{"compound": "Ru-Co-Cu-Al compound RuCo3CuAl3", "space_group": "P4mm", "system": "neutral antisite Ru on the Al sublattice (RuAl) (next to 8 Al, 4 Co, 1 Cu and 1 Ru), 32 atoms per supercell, pure elements as reference", "method": "r2SCAN+rVV10", "remark": "doubtful: it includes the strain energy of another functional's geometry", "E_form [eV]": 0.4}